First-principles data

Formula	Space group	System	Theory	Remark	Result
CoSi2	No. 225	cleavage along the (111) plane, CaF2-type, interlayer spacing 1.53 Å at the cut, Si termination on both faces	r2SCAN+rVV10 on r2SCAN geometries	not checked against measurements	relaxed work of separation (both faces together, in the 1×1 cell) 3.84 J/m²; rigid work of separation (both faces together, unrelaxed) 3.95 J/m²; peak traction (in rigid separation, estimated at r2SCAN's peak opening) 32.4 GPa
Cu	No. 225	cleavage fracture on a (111) plane decorated with Sn_Cu substitutional defects, 4.52 Sn atoms/nm² (1 per 4 primitive surface cells), charge-neutral supercell, cleaved between atomic layers 2.06 Å apart	RPBE on rescaled r2SCAN geometries	not checked against measurements	relaxed work of separation (both faces together) 1.361 J/m²